- LiCuAl10O16 (P2/m): PBE+U (remark: doubtful: it includes the strain energy of another functional's geometry) energy relative to the composition-weighted average of LiAl5O8 and CuAl5O8 in their Pmna forms 2.796 meV/atom